Within revPBE+D3, orthorhombic Hg5Se2Te3(100) surface (space group Imm2) (9.2 Å thick) (remark: doubtful: it includes the strain energy of another functional's geometry) is found to have a surface energy σ of 0.32 J/m².
A neutral Ag interstitial in AgAl3 (space group P-1) (32-atom cell, Ag-rich) was studied in PET-OMAD-S (machine-learned potential), where its defect formation energy equals 2.35 eV.
The (110) surface of sinoite (Si2N2O) (14.2 Å thick) was studied in PBE+D3(BJ), where its ionization potential (IP) equals 6.70 eV.
Within PBE+D3(BJ), the point defect Bi_Se (next to 3 Pt) in trigonal Sn2PtS4Se2 (space group P3m1) (1 out of 8) (remark: doubtful) is found to have a substitutional energy of 0.80 eV.